Simulation summary

* Ge dangling bond back-bonded to three O atoms near the GeO<sub>2</sub>/Ge(001) interface, 3.7 Å into the amorphous GeO2 from interface 2, total charge 0, reaction: Ge-Cl + H2O → Ge-OH + HCl: r2SCAN+rVV10 (remark: one path at one site in one model; an end point may not be fully relaxed; not checked against measurements) forward barrier 0.65 eV, reverse barrier 0.90 eV, reaction energy (final less initial state) -0.25 eV
* a Ge dangling bond (backed by three Si) near the interface of SiO2 on relaxed Si0.75Ge0.25(001), 0.5 Å into the Si0.75Ge0.25 from interface 2, total charge 0, reaction: Ge• + HF → Ge-F + H: r²SCAN (remark: one path at one site in one model; not checked against measurements) forward barrier 1.93 eV, reverse barrier 0.38 eV, reaction energy (final less initial state) 1.56 eV
* an N dangling bond (backed by three Ga) near the interface of SiO2 on the polar faces of Al0.25Ga0.75N, 1.0 Å into the Al0.25Ga0.75N from interface 2, the N face, (000-1), of Al0.25Ga0.75N against SiO2, total charge 0, reaction: N-H + H′2 → N-H′ + HH′: HSE (remark: one path at one site in one model; not checked against measurements) forward barrier 3.46 eV, reverse barrier 3.46 eV, reaction energy (final less initial state) 0.00 eV
* oxygen vacancy near the interface between a HfO<sub>2</sub>/SiO<sub>2</sub> stack and Si<sub>0.75</sub>Ge<sub>0.25</sub>(001) strained to the silicon lattice, 2.6 Å into the amorphous SiO2 from interface 1, the upper (001) face of Si0.75Ge0.25 against SiO2, total charge 0, reaction: among the atoms of Si-Si + HF, a step that breaks F-H and forms Hf-O, O-Hf, Si-H and Si-F: r2SCAN+rVV10 (remark: one path at one site in one model; a more direct path may be much lower; the reactants have a lower arrangement; not checked against measurements) forward barrier 0.72 eV
* normal Al-O bond in the near-interface region of Al<sub>2</sub>O<sub>3</sub> on In<sub>0.5</sub>Ga<sub>0.5</sub>As(110), 1.8 Å into the amorphous Al2O3 from interface 1, the upper (110) face of In0.5Ga0.5As against Al2O3, total charge 0, reaction: Al-O + H2 → Al-H + H-O: RPBE (remark: one path at one site in one model; may include a change elsewhere in the stack; no saddle lies above both ends; not checked against measurements) forward barrier 0.95 eV, reverse barrier 0.00 eV
* O vacancy near the interface of SiO<sub>2</sub> on the polar faces of 4H-SiC, 5.2 Å into the amorphous SiO2 from interface 1, the Si face, (0001), of 4H-SiC against SiO2, total charge 0, reaction: Si-Si + NH3 → Si-NH2 + H-Si: RPBE (remark: one path at one site in one model; an end point may not be fully relaxed; more than one step, with one saddle converged; the path dips below its start; the reactants have a lower arrangement; not checked against measurements) forward barrier 1.18 eV
* Si dangling bond with three Si back-bonds in the near-interface region of Si(001) covered by HfSiO<sub>4</sub>, 0.6 Å into the Si from interface 1, the upper (001) face of Si against HfSiO4, total charge 0, reaction: Si-H + HCl → Si-Cl + H2: r2SCAN+rVV10 (remark: one path at one site in one model; not checked against measurements) forward barrier 0.41 eV, reverse barrier 1.18 eV, reaction energy (final less initial state) -0.77 eV
* near-interface Si-O bond (regular, non-defective) in the SiO<sub>2</sub>/Si<sub>0.5</sub>Ge<sub>0.5</sub>(001) stack, Si<sub>0.5</sub>Ge<sub>0.5</sub> strained to Si, 0.8 Å into the amorphous SiO2 from interface 1, total charge 0, reaction: Si-O + H2 → Si-H + H-O: r2SCAN+rVV10 (remark: one path at one site in one model; not checked against measurements) forward barrier 3.06 eV, reverse barrier 0.70 eV, reaction energy (final less initial state) 2.36 eV